Mg at the Σ5 (210)[001] symmetric tilt grain boundary in fcc Rh (one solute atom per 0.81 nm²) was studied in r²SCAN (remark: not checked against measurements; the host has moments that may be an artifact), where its surface segregation energy from a substitutional site in bulk Rh, solute at its most stable site on either fracture surface (negative if bound) equals -1.19 eV.